Calculated properties

B2GP-PLYP-D3(BJ)//ωB97X-D3(BJ) run on OH⁻ + Ca DEA channel of gaseous Ca(OH) (remark: not checked against measurements) finished: thermodynamic threshold energy at 0 K = 2.25 eV
ωB97M-V//ωB97X-D3(BJ) run on the gas-phase dissociative ionization e⁻ + Ti(GeH3)Cl3 → Ti(GeH3)Cl2 + Cl⁺ + 2 e⁻ (remark: not checked against measurements) finished: thermodynamic threshold energy at 0 K = 17.06 eV
ωB97M-V//ωB97X-D3(BJ) run on gas-phase dissociative ionization e⁻ + iBu → CH3CH(CH)CH3⁺ (rearranged) + H + 2 e⁻, parent molecule: isobutyl radical (remark: not checked against measurements) finished: thermodynamic threshold energy at 0 K = 10.11 eV
CCSD(T)//ωB97X-D3(BJ) run on dissociative electron attachment to gas-phase SiCl2I2 yielding I⁻ and SiCl2I (remark: not checked against measurements) finished: thermodynamic threshold energy at 0 K = 0.01 eV
CCSD(T)//ωB97X-D3(BJ) run on the gas-phase dissociative electron attachment e⁻ + InMe2(PH3) → InMe2⁻ + PH3 (remark: not checked against measurements) finished: thermodynamic threshold energy at 0 K = -1.09 eV
B2GP-PLYP-D3(BJ)//ωB97X-D3(BJ) run on gas-phase electron-impact dissociative ionization PdH + e⁻ → Pd⁺ + H + 2e⁻ (remark: not checked against measurements; includes a large, rough spin-orbit shift) finished: thermodynamic threshold energy at 0 K = 10.46 eV
ωB97M-V//ωB97X-D3(BJ) run on gas-phase DI channel e⁻ + GaCl2(OH2) → 2e⁻ + GaCl(OH2)⁺ + Cl (remark: not checked against measurements) finished: thermodynamic threshold energy at 0 K = 10.94 eV
PBE0-D3(BJ)//ωB97X-D3(BJ) run on the gas-phase dissociative ionization e⁻ + W(iPr)Cl5 → WCl5 + iPr⁺ + 2 e⁻ (remark: not checked against measurements) finished: thermodynamic threshold energy at 0 K = 8.13 eV
ωB97M-V//ωB97X-D3(BJ) run on the gas-phase dissociative electron attachment e⁻ + Fe(CO)2(NO)2 → Fe(CO)2(NO)⁻ + NO (remark: not checked against measurements; spin-contaminated; a ground state's spin is unsure) finished: thermodynamic threshold energy at 0 K = -0.09 eV
PBE0-D3(BJ)//ωB97X-D3(BJ) run on dissociative electron ionisation of an isolated AlCl3(CO) molecule giving neutral AlCl2(CO), Cl⁺ and 2 outgoing electrons (remark: not checked against measurements) finished: thermodynamic threshold energy at 0 K = 17.80 eV
r²SCAN-D4//ωB97X-D3(BJ) run on gas-phase dissociative electron attachment e⁻ + SeH(SiMe3) → SeH⁻ + SiMe3 (remark: not checked against measurements) finished: thermodynamic threshold energy at 0 K = 1.30 eV
ωB97M-V//ωB97X-D3(BJ) run on gas-phase dissociative ionization e⁻ + InMe3 → InMe2 + CH3⁺ + 2 e⁻ (remark: not checked against measurements) finished: thermodynamic threshold energy at 0 K = 12.47 eV